| Formula | Space group | System | Method | Result |
|---|---|---|---|---|
| monoclinic HfO2 | - | Ti–Ba complex (TiHf–BaHf) | hybrid DFT (HSE06) | spin magnetic moment in the -2 charge state 0 Bohr magnetons; spin magnetic moment in the -3 charge state 1 Bohr magnetons |
| Rb4Au7Sn2 | R-3m | (01-12) surface, ending in Au over 2 Rb | DFT (r2SCAN) | electron work function 3.01 eV |
| PaOI2 | R3m | - | r²SCAN+rVV10 | magnetization M 0.25 μB/atom |
| Mg2ZnSe2S | Cmc21 | S on Se's site | r²SCAN with HSE06 band edges | number of unpaired electrons per defect of charge +1 1; number of unpaired electrons per defect of charge 0 0.00 |